DFT results

Formula & Space group & System & Functional & Result \\
\hline
Ta5Nb & P2/m & - & PBE & N(E) within ~0.2 eV of E_F 1.329 states/eV per atom \\
HfTaNb2C4 & C2/m & -1% biaxial strain in the (001) plane & PBEsol & first-shell Nb bond distance (max.) 2.256 angstrom; relative change in the (001) interplanar spacing 0.533 % \\